r²SCAN gives MoAl5 (space group P321) an interband contribution to ε_2 at 0.5 eV of 26, an interband contribution to ε_2 at 0.75 eV of 16, an interband contribution to ε_2 at 1 eV of 19, an interband contribution to ε_2 at 1.25 eV of 26, an interband contribution to ε_2 at 1.5 eV of 33 and an interband contribution to ε_2 at 2 eV of 28. r²SCAN gives tetragonal Zr3CoRu2 intermetallic (space group P4/mmm) an interband contribution to ε_2 at 0.5 eV of 39, an interband contribution to ε_2 at 0.75 eV of 27, an interband contribution to ε_2 at 1 eV of 24, an interband contribution to ε_2 at 1.25 eV of 23, an interband contribution to ε_2 at 1.5 eV of 25 and an interband contribution to ε_2 at 2 eV of 20.